Calculated properties

We ran PET-OMAD-S (machine-learned potential) on Zr4PdAg in I422 and found that its elastic tensor component C11 is 127.5 GPa, its elastic tensor component C12 is 112.9 GPa, its elastic tensor component C13 is 91.93 GPa, its elastic tensor component C33 is 174.4 GPa and its elastic tensor component C44 is 28.37 GPa. We ran r2SCAN on MnFePdGa in F-43m (remark: doubtful) and found that its elastic tensor component C11 is 25.98 GPa, its elastic tensor component C12 is 170.1 GPa and its elastic tensor component C44 is 42.45 GPa. When K2TlAsF6 in R3 is calculated with PBEsol (remark: doubtful: the cell is unstable against strain in DFT), the elastic tensor component C11 is 34.74 GPa, the elastic tensor component C12 is 40.04 GPa, the elastic tensor component C13 is 14.97 GPa, the elastic tensor component C33 is 18.76 GPa and the elastic tensor component C44 is 7.52 GPa. We ran HSE06 on V2C in R-3m (remark: doubtful: the cell is unstable against strain in DFT) and found that its elastic tensor component C11 is 321.2 GPa, its elastic tensor component C12 is 158.3 GPa, its elastic tensor component C13 is 168.2 GPa, its elastic tensor component C33 is 362.2 GPa and its elastic tensor component C44 is -310.4 GPa.